Simulation summary

compound, space group, case, theory, root-mean-square displacement of Np along one axis at 0 K by HSE06 [Å], root-mean-square displacement of Np along one axis at 298 K by HSE06 [Å]
NpLi5O6, "P3112, No. 151", element: Np, harmonic phonons in HSE06 (as a correction to r2SCAN's), 0.0261, 0.064